Computed values

| Crystal | Symmetry | Functional | Remark | Magnetic moment per atom [μB/atom] |
|---|---|---|---|---|
| CoNiAs | Amm2 | DFT-r2SCAN | - | 0.00 |
| CaFeCo8Si4 | I4/mcm | DFT-r2SCAN | - | 0.84 |
| silver niobate (AgNbO3) | R-3 | DFT-r2SCAN | - | 0.00 |
| Al2VO4 | Pmmn | DFT-HSE06 | - | 0.00 |
| ScZrTa4C4 | R-3m | DFT-r2SCAN | - | 0.00 |
| W2MoO7 | P1 | r²SCAN+U+rVV10 | - | 0.00 |
| Ca3LaMnBi5 | C2/m | DFT-r2SCAN | - | 0.00 |
| ZnRh2O5 | Cmcm | DFT-r2SCAN | - | 0.00 |
| Li6Mn2ON2S | Pc | PBE0 | - | 0.00 |
| YCoHfN3 | C2/m | DFT-r2SCAN | the magnetic order is undecided | 0.18 |
| CoVO3 | P-1 | r²SCAN+U | - | 0.00 |
| In5C3 | C2 | DFT-r2SCAN | - | 0.00 |
| YIrB | Pbca | DFT-r2SCAN | - | 0.00 |
| MgMoF8 | P21212 | r²SCAN+rVV10 | - | 0.00 |
| Nb8V3N12 | P-31m | DFT-r2SCAN | - | 0.00 |
| Ti4MoC3N2 | P63/mmc | DFT-r2SCAN | - | 0.00 |